tetragonal scheelite BiVO4 by r2SCAN+rVV10 → formation energy per atom -2.17 eV per atom
MgCl2·H2O [P21] by r2SCAN → formation energy per atom -1.64 eV per atom [measured: MgCl2(H2O)1 (Pnma): formation enthalpy = -966.16 kJ/mol (298 K)]
ZrAl3C3 [R3m, no. 160] by r2SCAN → formation energy per atom -0.40 eV per atom
Be2CrF6 [I4/m, no. 87], element: Cr by PBEsol+U+V → mean linear-response U 6.21 eV, average intersite interaction V with the ligands from linear-response theory 1.47 eV, d character of the VBM (PBEsol+U+V) 68 %
LiMgMn2S4 [Pmn2_1, no. 31] by r2SCAN → formation energy per atom -1.19 eV per atom
YCI [C2/m] by r2SCAN+rVV10 → magnetic moment 0.00 μB/atom
Ta3B2As2 [P-6m2, no. 187] by PBE → magnetic moment 0.00 μB/atom
KBrF6 [Fm-3m] by PBE0 → magnetic moment 0.00 μB/atom